When solid Cu(thd)2 (molecular crystal in the P21/c structure, primitive cell of 2 formula units) is calculated with rev-vdW-DF2, the mass per unit volume is 1.218 g/cc, the unique-axis cell parameter is 10.982 Å and the lowest optical phonon frequency at q = 0 is 25 1/cm.

We ran r²SCAN+rVV10 on polar orthorhombic (Pca21) ZrO2 with La on 6.25% of the cation sites and compensating vacancies on 1.56% of the O sites ((001) film, equibiaxial strain +1%, one SQS realization, cell contents Zr30La2O63) and found that its density (ρ) is 5.956 g/cc and its effective polar optical phonon frequency is 283 1/cm.

When wz-Ga0.75Sc0.25N with a cation-site La concentration of 12.5% (unstressed, disorder represented by a single Ga30Sc12La6N48 quasirandom cell) is calculated with r²SCAN+rVV10, the density (ρ) is 5.489 g/cc, the effective polar phonon frequency normal to the c axis is 466 1/cm and the effective polar optical phonon frequency parallel to the c axis is 399 1/cm.

We ran r²SCAN+rVV10 on polar o-HfO2 with 12.5% of the cations replaced by Ti ((001) film, equibiaxial strain 0%, one SQS realization, cell contents Hf28Ti4O64) and found that its density (ρ) is 9.907 g/cc and its effective polar optical phonon frequency is 291 1/cm.

When solid Al(C2H7N)H3 (C2H7N has SMILES CNC) (molecular crystal, space group P21/c, 4 formula units per primitive cell) is calculated with rev-vdW-DF2, the mass per unit volume is 0.942 g/cc, the unique-axis cell parameter is 5.928 Å and the lowest optical phonon frequency at q = 0 is 38 1/cm.

We ran rev-vdW-DF2 on solid Pb(C9H10NS2)2 (C9H10NS2 has SMILES CN(Cc1ccccc1)C(=S)[S-]) (molecular crystal in the P2/c structure, primitive cell of 2 formula units) and found that its mass per unit volume is 2.060 g/cc and its unique-axis cell parameter is 5.085 Å.

When Al3V in amorphous form (liquid-quenched) is calculated with PBEsol (remark: a learned potential made the glass), the mass density (ρm) is 3.53 g/cc and the volume change from the I4/mmm crystal with as many atoms (uncertain by 0.5 points or more) is 7.6 %.

When polar orthorhombic (Pca21) HfO2 with Mg on 6.25% of the cation sites and compensating vacancies on 3.12% of the O sites ((001) film, equibiaxial strain 0%, one SQS realization, cell contents Hf30Mg2O62) is calculated with r²SCAN+rVV10, the density (ρ) is 10.037 g/cc and the effective polar optical phonon frequency is 305 1/cm.